First-principles data

Compound & Symmetry & Case & Functional & Remark & Result \\
\hline
Ru(0001)-(2×2) with 0.25 ML of O in hcp sites & - & surface Ru atom (bonded to 9 Ru, and to N of the adsorbate; 1.2 Å below the adsorbate-free surface's top heavy atom) beside adsorbed atomic N, coverage 0.99 per nm² & r2SCAN on r2SCAN+rVV10 geometries & - & Ru Bader charge (ground state) 0.27 e; Bader charge of Ru with the core hole (hole charge included) -0.06 e \\
corundum (alumina) & - & Nb_Al, charge +2, no free-carrier scattering, 1e20 defects/cm³ & PBEsol (partly with r2SCAN force constants) + T-matrix and Boltzmann transport & the same calculation in r2SCAN missed its lab check on dopants that give free carriers; the defect's scattering is probably a little low & avg. phonon-defect relaxation rate 1/τ_def (f = 2 THz) 1.5 ns⁻¹; avg. phonon-defect relaxation rate 1/τ_def (f = 3 THz) 18 ns⁻¹; avg. phonon-defect relaxation rate 1/τ_def (f = 4 THz) 320 ns⁻¹; avg. phonon-defect relaxation rate 1/τ_def (f = 6 THz) 120 ns⁻¹; avg. phonon-defect relaxation rate 1/τ_def (f = 8 THz) 140 ns⁻¹; avg. phonon-defect relaxation rate 1/τ_def (f = 12 THz) 170 ns⁻¹ \\
diamond cubic Si & Fd-3m & N on Si's site, charge +1, no free-carrier scattering, 1e20 defects/cm³ & HSE06 (partly with r2SCAN force constants) + T-matrix and Boltzmann transport & the same calculation in r2SCAN missed its lab check on dopants that give free carriers & average inverse relaxation time for phonon-defect scattering at 1 THz (mass term only) 0.0064 ns⁻¹; average inverse relaxation time for phonon-defect scattering at 1.5 THz (mass term only) 0.033 ns⁻¹; average inverse relaxation time for phonon-defect scattering at 2 THz (mass term only) 0.11 ns⁻¹; average inverse relaxation time for phonon-defect scattering at 3 THz (mass term only) 0.75 ns⁻¹; average inverse relaxation time for phonon-defect scattering at 4 THz (mass term only) 4.6 ns⁻¹; average inverse relaxation time for phonon-defect scattering at 6 THz (mass term only) 17 ns⁻¹ \\
the gas-phase dissociative ionization e⁻ + ReS3 → ReS2⁺ + S + 2 e⁻ & - & - & PBE0-D3(BJ)//ωB97X-D3(BJ) & not checked against measurements; a ground state's spin is unsure & 0 K thermochemical limit for the reaction 13.35 eV \\